Relaxed structures from a DFT study of gaseous WCl5(NCMe); name: (acetonitrile)pentachlorotungsten

They can include metastable forms and fragments. An ion may have rearranged or come apart. Learned potentials proposed many of the starting structures.

The anion of WCl5(NCMe) (2 C, 5 Cl, 3 H, 1 N and 1 W atoms, charge -1, triplet), relaxed in ωB97X-D3(BJ):
12
pbc="F F F"
W 0.889 1.755 0.16
Cl 2.883 0.538 0.53
Cl -1.232 2.723 -0.229
Cl 1.244 1.612 -2.174
Cl 1.964 3.843 0.327
Cl 0.412 1.654 2.473
C -1.248 -2.46 -0.223
C -0.597 -1.164 -0.098
N -0.085 -0.149 -0.001
H -1.901 -2.456 -1.097
H -1.838 -2.66 0.671
H -0.491 -3.237 -0.34

The anion of WCl4(NCMe) (2 C, 4 Cl, 3 H, 1 N and 1 W atoms, charge -1, doublet), relaxed in ωB97X-D3(BJ):
11
pbc="F F F"
W -0.534 -1.309 0.1
Cl -0.557 -0.684 -2.134
Cl 1.37 -1.903 1.267
Cl -2.719 -1.598 0.772
Cl -0.532 -3.586 -0.736
C 0.771 1.799 -0.149
C 0.002 0.662 0.413
N -0.727 0.406 1.363
H 1.837 1.564 -0.094
H 0.515 1.926 -1.202
H 0.573 2.722 0.402
